Calculated properties

Crystal & Method & Remark & Energy of formation from Al(s), HCl(g) and H$_2$(g) [eV] \\
\hline
AlH$_3$Cl(ads) on Ru(0001) & rev-vdW-DF2 & this method missed its lab check & -4.38 \\